Simulation summary

gaseous P(CF3), name: (trifluoromethyl)phosphorus by ωB97M-V//ωB97X-D3(BJ) => P 3p AO contribution to the excess-electron MO (optimized anion) 91 %, C 2p AO contribution to the excess-electron MO (optimized anion) 4 %, RMS radius of the excess-electron orbital in the relaxed anion 1.6 Å